DFT results

Bi₆ZnO₄(AsO₄)₄ in P1 | DFT-r2SCAN | mean Bader atomic volume of bismuth: 18.7 Å3 | mean Bader atomic volume of zinc: 10.3 Å3 | mean Bader atomic volume of arsenic: 7.7 Å3 | mean Bader atomic volume of oxygen: 14.4 Å3